Formula	Symmetry	Case	Method	Remark	Result	measured
monoclinic Cu7NaO4	C2/m	Cl substituting for O (Cl_O) (4-fold site), 1-in-8 replacement	DFT (LDA)	doubtful	total magnetic moment per cell 0.000 μB; maximum local spin moment 0.000 μB	-
chalcopyrite AISe	-	-	MACE-MPA-0 (machine-learned potential)	-	ΔEf -0.4 eV per atom	formation enthalpy = -241.8 kJ/mol
rock-salt MgSe	Fm-3m	(110) surface, 5.8 Å film	DFT-PBEsol	-	IP 4.6 eV	-
1T-platinum(IV) selenide	-	-	PBE+D3(BJ)	-	density of states at the Fermi level 0.278 states/eV per atom; average band velocity magnitude at EF 3.986 10⁵ m/s	-